Calculated properties

Within B3LYP-D4/C-PCM with no outer waters, aqueous [Co(C6H8N3O2)(H2O)3]⁺ (octahedral, quartet, ligand bound by 1 amine N, 1 carboxyl O and 1 ring N, protonated at ring N; ligand, in any protonation state: L-histidinate) is found to have a bond distance between the cobalt centre and the carboxyl O donor atom of 2.090 angstrom, a Co–N(ring) distance of 2.093 angstrom, a Co–N(amine) bond length of 2.139 angstrom, a distance from Co to the nearest coordinated water oxygen of 2.143 angstrom and a length of the longest cobalt–water bond of 2.204 angstrom.